Simulation summary

LAK on r2SCAN geometries predicts that an O atom (bonded to 1 In and 2 Ga; 2.62 Å from the defect) at interstitial H (charge +1; as a hydroxyl; nearest metals Zn at 2.5 Å, In at 2.8 Å, In at 2.8 Å, Ga at 3.0 Å and In at 3.1 Å) in non-crystalline InGaZnO4 formed by cooling at 270 kelvin per picosecond (remark: such values missed their lab check; a learned potential made the glass) has an oxygen-17 quadrupolar coupling C_Q of 4.85 MHz.